{"compound": "gas-phase dissociative electron attachment e⁻ + SbCl3(NHMe2) → SbCl2(NHMe2)⁻ + Cl", "method": "ωB97M-V//ωB97X-D3(BJ)", "remark": "not checked against measurements", "thermochemical threshold energy at 0 K [eV]": 1.57}
{"compound": "gas-phase dissociative ionization e⁻ + MoO2H(iPr-amd) → MoO2H + iPr-amd⁺ (rearranged) + 2 e⁻", "system": "iPr-amd: N,N'-diisopropylacetamidinato", "method": "ωB97M-V//ωB97X-D3(BJ)", "remark": "not checked against measurements", "thermochemical threshold energy at 0 K [eV]": 10.11}
{"compound": "gas-phase dissociative electron attachment e⁻ + CrCp(NH2) → Cr(NH2)⁻ + Cp", "method": "PBE0-D3(BJ)//ωB97X-D3(BJ)", "remark": "not checked against measurements", "thermochemical threshold energy at 0 K [eV]": 2.95}
{"compound": "gas-phase dissociative ionization e⁻ + HfCl2(NMe2) → HfCl2 + NMe2⁺ (rearranged) + 2 e⁻", "method": "ωB97M-V//ωB97X-D3(BJ)", "remark": "not checked against measurements", "thermochemical threshold energy at 0 K [eV]": 9.69}
{"compound": "gas-phase dissociative ionization e⁻ + BMe3(thf) → BMe2(thf) + CH3⁺ + 2 e⁻", "system": "thf: tetrahydrofuran", "method": "B2GP-PLYP-D3(BJ)//ωB97X-D3(BJ)", "remark": "not checked against measurements", "thermochemical threshold energy at 0 K [eV]": 13.92}
{"compound": "gas-phase dissociative electron attachment e⁻ + Sn(NHMe)(NEtMe) → Sn(NHMe)⁻ + NEtMe", "method": "CCSD(T)//ωB97X-D3(BJ)", "remark": "not checked against measurements", "thermochemical threshold energy at 0 K [eV]": 2.13}
{"compound": "gas-phase dissociative ionization e⁻ + SbH(tBu)2 → SbH(tBu) + tBu⁺ + 2 e⁻", "method": "CCSD(T)//ωB97X-D3(BJ)", "remark": "not checked against measurements", "thermochemical threshold energy at 0 K [eV]": 8.88}
{"compound": "gas-phase dissociative ionization e⁻ + Ti(OMe)4(SMe2) → Ti(OMe)4 + Me2S⁺ + 2 e⁻", "method": "PBE0-D3(BJ)//ωB97X-D3(BJ)", "remark": "not checked against measurements", "thermochemical threshold energy at 0 K [eV]": 8.75}
{"compound": "gas-phase dissociative electron attachment e⁻ + Mo(NtBu)(OH) → Mo(NtBu) + OH⁻", "method": "CCSD(T)//ωB97X-D3(BJ)", "remark": "not checked against measurements; some of this molecule's thresholds have a large triples correction; a ground state's spin is unsure; spin-contaminated", "thermochemical threshold energy at 0 K [eV]": 3.25}
{"compound": "gas-phase dissociative electron attachment e⁻ + Ge(hmds)(OH) → Ge(hmds) + OH⁻", "system": "hmds: bis(trimethylsilyl)amido", "method": "r2SCAN-D4//ωB97X-D3(BJ)", "remark": "not checked against measurements", "thermochemical threshold energy at 0 K [eV]": 2.67}
{"compound": "the gas-phase dissociative ionization e⁻ + VCpF → VF + Cp⁺ + 2 e⁻", "method": "ωB97M-V//ωB97X-D3(BJ)", "remark": "not checked against measurements; unsure, as CCSD(T) disagrees", "thermochemical threshold energy at 0 K [eV]": 12.87}
{"compound": "the gas-phase ion-pair formation e⁻ + Ge(OMe)4 → Ge(OMe)3⁻ + OCH3⁺ (rearranged) + e⁻", "method": "CCSD(T)//ωB97X-D3(BJ)", "remark": "not checked against measurements", "thermochemical threshold energy at 0 K [eV]": 8.64}
{"compound": "gas-phase ion-pair formation e⁻ + Si(NMe2)(OMe)3 → Si(OMe)3⁻ + NMe2⁺ (rearranged) + e⁻", "method": "ωB97M-V//ωB97X-D3(BJ)", "remark": "not checked against measurements", "thermochemical threshold energy at 0 K [eV]": 8.68}
{"compound": "the gas-phase dissociative ionization e⁻ + SbCl2(OSiMe3) → SbCl2⁺ + OSiMe3 + 2 e⁻", "method": "B2GP-PLYP-D3(BJ)//ωB97X-D3(BJ)", "remark": "not checked against measurements", "thermochemical threshold energy at 0 K [eV]": 12.26}
{"compound": "the gas-phase dissociative ionization e⁻ + InCl2(iPr-amd) → InCl(iPr-amd)⁺ + Cl + 2 e⁻", "system": "iPr-amd: N,N'-diisopropylacetamidinato", "method": "PBE0-D3(BJ)//ωB97X-D3(BJ)", "remark": "not checked against measurements", "thermochemical threshold energy at 0 K [eV]": 10.22}
{"compound": "the gas-phase ion-pair formation e⁻ + Ti(CH2tBu)Cl3 → Ti(CH2tBu)Cl2⁺ (rearranged) + Cl⁻ + e⁻", "method": "B2GP-PLYP-D3(BJ)//ωB97X-D3(BJ)", "remark": "not checked against measurements", "thermochemical threshold energy at 0 K [eV]": 7.65}
{"compound": "gas-phase ion-pair formation e⁻ + ZnMe(SiCl3) → ZnMe⁺ + SiCl3⁻ + e⁻", "method": "CCSD(T)//ωB97X-D3(BJ)", "remark": "not checked against measurements", "thermochemical threshold energy at 0 K [eV]": 7.51}
{"compound": "gas-phase dissociative ionization e⁻ + YCl2(NMe2) → YCl2⁺ + NMe2 + 2 e⁻", "method": "PBE0-D3(BJ)//ωB97X-D3(BJ)", "remark": "not checked against measurements", "thermochemical threshold energy at 0 K [eV]": 10.24}
{"compound": "gas-phase dissociative ionization e⁻ + GaBr3(NHMe2) → GaBr3⁺ + HNMe2 + 2 e⁻", "method": "CCSD(T)//ωB97X-D3(BJ)", "remark": "not checked against measurements", "thermochemical threshold energy at 0 K [eV]": 12.09}
{"compound": "gas-phase dissociative electron attachment e⁻ + Co(NH2)(iPr-amd) → Co(iPr-amd) + NH2⁻", "system": "iPr-amd: N,N'-diisopropylacetamidinato", "method": "r2SCAN-D4//ωB97X-D3(BJ)", "remark": "not checked against measurements", "thermochemical threshold energy at 0 K [eV]": 3.08}
{"compound": "process e⁻ + WCl4(NH2) → WCl4⁻ + NH2 (DEA, gas phase)", "method": "CCSD(T)//ωB97X-D3(BJ)", "remark": "not checked against measurements", "thermochemical threshold energy at 0 K [eV]": 0.89}
{"compound": "the gas-phase dissociative ionization e⁻ + MoCl4Br → MoCl4⁺ + Br + 2 e⁻", "method": "CCSD(T)//ωB97X-D3(BJ)", "remark": "not checked against measurements; some of this molecule's thresholds have a large triples correction", "thermochemical threshold energy at 0 K [eV]": 10.06}
{"compound": "gas-phase dissociative ionization e⁻ + BBr3(NHMe2) → BBr3⁺ + HNMe2 + 2 e⁻", "method": "CCSD(T)//ωB97X-D3(BJ)", "remark": "not checked against measurements", "thermochemical threshold energy at 0 K [eV]": 12.00}
{"compound": "the gas-phase dissociative ionization e⁻ + AsMe2(SiMe3) → AsMe2 + SiMe3⁺ + 2 e⁻", "method": "PBE0-D3(BJ)//ωB97X-D3(BJ)", "remark": "not checked against measurements", "thermochemical threshold energy at 0 K [eV]": 9.01}
{"compound": "gas-phase dissociative electron attachment e⁻ + BCl2(iPr-amd) → BCl(iPr-amd) + Cl⁻", "system": "iPr-amd: N,N'-diisopropylacetamidinato", "method": "r2SCAN-D4//ωB97X-D3(BJ)", "remark": "not checked against measurements", "thermochemical threshold energy at 0 K [eV]": 0.79}
{"compound": "gas-phase dissociative electron attachment e⁻ + Cu(nacnac)(NCMe) → Cu(NCMe) + nacnac⁻", "system": "NCMe: acetonitrile, nacnac: N,N'-dimethyl-2,4-pentanediiminato", "method": "B2GP-PLYP-D3(BJ)//ωB97X-D3(BJ)", "remark": "not checked against measurements", "thermochemical threshold energy at 0 K [eV]": 2.64}
{"compound": "gas-phase dissociative ionization e⁻ + MnCp(CO)2(NCMe) → Mn(CO)2(NCMe) + Cp⁺ + 2 e⁻", "system": "NCMe: acetonitrile", "method": "r2SCAN-D4//ωB97X-D3(BJ)", "remark": "not checked against measurements; the double hybrid and the other functionals disagree", "thermochemical threshold energy at 0 K [eV]": 12.28}
{"compound": "gas-phase dissociative electron attachment e⁻ + In(OH)(Me-amd)2 → In(OH)(Me-amd) + Me-amd⁻", "system": "Me-amd: N,N'-dimethylacetamidinato", "method": "PBE0-D3(BJ)//ωB97X-D3(BJ)", "remark": "not checked against measurements", "thermochemical threshold energy at 0 K [eV]": 1.56}
{"compound": "the gas-phase dissociative ionization e⁻ + YCl2(NHtBu) → YCl2 + NHtBu⁺ (rearranged) + 2 e⁻", "method": "r2SCAN-D4//ωB97X-D3(BJ)", "remark": "not checked against measurements", "thermochemical threshold energy at 0 K [eV]": 8.98}
{"compound": "gas-phase dissociative ionization e⁻ + Hf(SiH3)(NMe2)3 → Hf(SiH3)(NMe2)2⁺ + NMe2 + 2 e⁻", "method": "ωB97M-V//ωB97X-D3(BJ)", "remark": "not checked against measurements", "thermochemical threshold energy at 0 K [eV]": 10.13}
{"compound": "gas-phase ion-pair formation e⁻ + MoCl3(NMe2) → MoCl2(NMe2)⁺ + Cl⁻ + e⁻", "method": "CCSD(T)//ωB97X-D3(BJ)", "remark": "not checked against measurements", "thermochemical threshold energy at 0 K [eV]": 7.52}
{"compound": "the gas-phase dissociative ionization e⁻ + InCpMe2 → InCpMe⁺ + CH3 + 2 e⁻", "method": "CCSD(T)//ωB97X-D3(BJ)", "remark": "not checked against measurements", "thermochemical threshold energy at 0 K [eV]": 8.34}